Ca5LaN4 [C2/m], (0 1 0) surface, t_film = 7.2 Å
functional: r2SCAN meta-GGA
density of states within about 0.2 eV of the Fermi level: 0.278 states/eV per atom

ScSe2 [C2/m], (0 0 1) surface, t_film = 5.2 Å
functional: HISS
electron affinity: 3.76 eV

Y3RhAl3Sn2 [P-62m]
functional: vdW-DF3-opt2
density of states within about 0.2 eV of the Fermi level: 0.284 states/eV per atom

TaMoC2 [P-6]
functional: r2SCAN meta-GGA
density of states within about 0.4 eV of the Fermi level: 0.296 states/eV per atom

hafnium disulphide (HfS2), Cl_{S} in a sheet, 1 in every 24 substituted
functional: DFT (PBEsol)
remark: doubtful
work function: 5.06 eV

KCuS [Pnma]
functional: RS-DDH
calculated widest gap near the Fermi level: 3.974 eV
calculated gap between filled and empty levels: 3.974 eV

beryllia (BeO) [P63/m], (0001) surface, t_film = 6.9 Å
functional: DFT (PBEsol)
ionization potential: 7.48 eV

MgCu2SiSe4 [Pmn21], Cd_{Si}, 1 in every 4 substituted
functional: r²SCAN+SOC
remark: doubtful: it includes the strain energy of another functional's geometry
substitution energy: 0.88 eV